Simulation summary

Crystal & Space group & Case & Theory & Remark & Top optical phonon [cm⁻¹] \\
\hline
Ti3MoCN3 & Amm2 & - & MACE-MPA-0 (machine-learned potential) & without LO-TO splitting & 608 \\
In3NP2 & P3m1 & - & PET-OMat-S (machine-learned potential) & without LO-TO splitting & 472 \\
CsGeI2Br & Pmmm & +2% biaxial strain in the (001) plane & PET-OMAD-S (machine-learned potential) & without LO-TO splitting & 136 \\
BaTiV2O8 & I-4m2 & - & SevenNet-l3i5 (machine-learned potential) & without LO-TO splitting & 869 \\